DD-PBE0 on HSE06 geometries predicts that chromium at an interstitial site (Cr(i)) in diamond cubic Si (charge +1, spin 5/2, about Td symmetry, nucleus: Si with 4 Si at 2.33 to 2.35 Å, 4.8 Å from the atom with the most spin, mean of 4 alike) has a net spin on the atom (in its Voronoi cell) of 0.015 electrons. DFT-HSE06 gives Ti on Hf's site in monoclinic HfO2 (P21/c) (charge +1, spin 1/2, about C1 symmetry, nucleus: Hf with 7 O at 2.03 to 2.23 Å, 2.23 Å from the atom with the most spin) a net spin on the atom (in its Voronoi cell) of -0.010 electrons, a net p spin on the atom (in its PAW sphere) of -0.001 electrons and a net d spin on the atom (in its PAW sphere) of -0.010 electrons. PBEsol on HSE06 geometries gives copper replacing silicon (Cu(Si)) in α-quartz SiO2 (charge -1, spin 1, about C2 symmetry, nucleus: Cu with 4 O at 1.81 to 1.82 Å, part of the defect and with the most spin) a net spin on the atom (in its Voronoi cell) of 0.975 electrons. r2SCAN on HSE06 geometries predicts that tungsten at an interstitial site (W(i)) in 4H-SiC (4H polytype, charge +1, spin 1/2, about C3v symmetry, nucleus: Si with 4 C at 1.77 to 2.05 Å and 1 W at 2.21 Å, 2.21 Å from the atom with the most spin, mean of 3 alike) has a net spin on the atom (in its Voronoi cell) of 0.020 electrons. DD-PBE0 on HSE06 geometries gives Si on Sn's site in rutile SnO2 (P42/mnm) (charge +1, spin 1/2, about C2v symmetry, nucleus: Sn with 6 O at 2.06 to 2.11 Å, 4.85 Å from the atom with the most spin) a net spin on the atom (in its Voronoi cell) of 0.000 electrons. DD-PBE0 on HSE06 geometries predicts that interstitial Ta in β-Si3N4 (P63/m) (charge +3, spin 1, about S6 symmetry, nucleus: Si with 4 N at 1.73 to 1.75 Å, 5.77 Å from the atom with the most spin, mean of 6 alike) has a net spin on the atom (in its Voronoi cell) of 0.000 electrons.